Calculated properties

near-interface V_O, monoclinic ZrO2(001) on amorphous SiO2, 4.6 Å from interface 2 in a-SiO2, coordinated by 2 Si by TASK (remark: one site in one model; not converged with the cell's size; the same calculation in HSE06 missed its lab check) -> transition level above valence band of monoclinic ZrO2 (+2/0) 1.40 eV